| compound | space group | system | theory | remark | result |
|---|---|---|---|---|---|
| Hf3Si2 | P4/mbm, tetragonal | - | SevenNet-0 (machine-learned potential) | - | volume 18.2 Å³ per atom |
| Al2Hf2Ni3Pd | P-4m2, tetragonal | neutral Pd antisite on the Ni site (Pd_Ni) (site 1 of 3), simulation box of 32 atoms | DFT-LDA | - | density of states within about 0.4 eV of the Fermi level 0.628 states/eV per atom |
| CsSe2V | C2/c, monoclinic | - | SevenNet-l3i5 (machine-learned potential) | - | lowest optical phonon at the zone centre (negative if imaginary) 31.19 cm⁻¹ |
| AgCuIn2Se4 | I-42m | (100) surface, 11.8 Å film | r²SCAN+D3(BJ) | - | surface energy 0.96 J/m² |
| Ba3O6Ti2 | I4/mmm, tetragonal | neutral vacant Ba site (Va_Ba) (9-fold site), simulation box of 44 atoms | r2SCAN meta-GGA | - | mean outward shift of the defect site's first shell of neighbours 0.086 Å; largest shift of a host atom 0.136 Å |
| TiVCSi | Pmm2 | neutral V-on-Ti antisite (12-fold site), 32-atom cell, from the pure elements | DFT (PBEsol) | - | formation energy 0.39 eV |
| Co5Pd | P-3m1, trigonal | (11-20) surface, thickness t = 7.6 Å | HSE06 hybrid DFT | doubtful: the cells may be in different spin or electronic states, so their differences needn't come from the stated change | magnetic moment 1.72 μB per atom |
| CrPt4PdP | P4/mmm | neutral Pd-on-P antisite, 28-atom cell | DFT (PBEsol) | - | mean outward shift of the defect site's first shell of neighbours 0.118 Å; largest shift of a host atom 0.134 Å |
| Co3Fe4Ni2Pt | P4mm, tetragonal | (110) surface, thickness t = 6.0 Å | r2SCAN meta-GGA | doubtful | spin polarisation near the Fermi level -66.96 % |
| ordered Ta0.5Nb0.5W2Mo | P-4m2, tetragonal | Zr-on-W substitution (Zr_W) (site 1 of 3), 6.25% Zr doping | r2SCAN meta-GGA | - | density of states within about 0.4 eV of the Fermi level 0.474 states/eV per atom |
| Mg2Zn3S4Te | R3m | - | DFT (PBEsol) | - | volume 22.2 Å³ per atom |
| C3Sc2W2 | C2/m, monoclinic | (001) surface, thickness t = 5.2 Å | MACE-MPA-0 (machine-learned potential) | - | surface energy 1.98 J/m² |
| Sc3BC3 | - | (110) film, about 12 Å thick (on the ordered crystal's own axes), with Mg for the outermost Sc | HSE06 hybrid DFT | - | calculated band gap 0.00 eV |
| Ra2ZrO4 | I4/mmm | - | mBEEF | - | calculated widest gap near the Fermi level 3.601 eV; calculated gap between filled and empty levels 3.601 eV |
| Ni3Pt4Sn | I4/mmm, tetragonal | - | SevenNet-0 (machine-learned potential) | - | bulk modulus 199 GPa |
| As3Cd2KMg2 | R-3m, rhombohedral | - | HSE06 hybrid DFT | - | lattice constant a 4.455 Å; lattice constant c 36.17 Å; density 4.305 g/cm³; mean distance to the nearest neighbour 2.739 Å; shortest distance between two atoms 2.596 Å |